Simulation summary

Ga2In2P3As (R3m), Ge_P defect (site 1 of 3), with 8.33% germanium; r2SCANh; calculated widest band gap in the vicinity of the Fermi level: 0.603 eV; calculated energy gap between occupied and unoccupied states: 0.000 eV
HfVTi2Si8 (Cm); GGA-PBE (remark: doubtful: it includes the strain energy of another functional's geometry); mixing energy relative to HfTiSi4 and VTiSi4 in the C2/m structure: 8.911 meV/atom